Computed values

monoclinic manganese niobium oxide Mn3Nb4O13 (Cm, No. 8)
functional: PBE+U
unit-cell parameter a: 12.88 Å
cell length b: 7.525 Å
c lattice constant: 7.328 Å
lattice parameter β (conventional cell): 120.6 degrees

monoclinic barium magnesium nickel fluoride Ba2Mg2NiF10 (C2/m, No. 12)
functional: PBE+U
largest local magnetic moment (spin contribution): 1.840 μ_B

Y3AlN4 (R-3m)
functional: SevenNet-l3i5+D3(BJ) (machine-learned potential)
V/N: 12.9 A^3/atom

tetragonal Ca4PBiO (I4mm, No. 107), -0.5% biaxial strain parallel to (100)
functional: PET-MAD-S 1.6 (machine-learned potential)
V/N: 24.1 A^3/atom

InSbSTe2, sheet
functional: PBE
remark: doubtful
conduction band minimum below the vacuum level: 5.32 eV

Si4GeC3 (Cm), -1.5% uniaxial strain along [010]
functional: MACE-MPA-0 (machine-learned potential)
strain energy: 2.092 meV/atom
tension-positive uniaxial stress: -3.489 GPa

Pb2HfSnO6 (P4/mmm), at 10 GPa
functional: PBE
unit-cell parameter a: 4.078 Å
c lattice constant: 8.085 Å
density: 9.975 g cm⁻³
average nearest-neighbor distance: 2.189 Å
shortest O–neighbor distance in the first coordination shell: 1.998 Å
longest center-to-vertex distance in the O coordination polyhedron: 2.045 Å

cubic lithium zinc telluride Li2Zn3Te4 (P-43m, No. 215), +1.6% biaxial strain parallel to (111)
functional: PBE0@PBE
calculated bandgap: 2.79 eV

CuIr (P-6m2)
functional: PBEsol
elastic stiffness coefficient c33: 395.2 GPa
elastic stiffness coefficient c44: 61.91 GPa
isotropically averaged Drude plasma energy: 6.095 eV
Drude ħω_p (ab-plane component): 6.758 eV
direction-averaged ρλ: 6.307 10⁻¹⁶ Ω m²
basal-plane ρλ: 5.843 10⁻¹⁶ Ω m²

monoclinic cesium chromium oxide Cs4CrO4 (C2/c, No. 15)
functional: PBE+U
largest local magnetic moment (spin contribution): 1.980 μ_B

WMoGeSi3 (Amm2)
functional: PBEsol
unit-cell parameter a: 4.562 Å
cell length b: 4.562 Å
c lattice constant: 7.911 Å
density: 8.809 g cm⁻³
average nearest-neighbor distance: 2.604 Å

tetragonal cobalt nickel silicide CoNi4Si10 (I4/m, No. 87), under an applied pressure of 10 GPa
functional: SCAN
calculated bandgap: 0.00 eV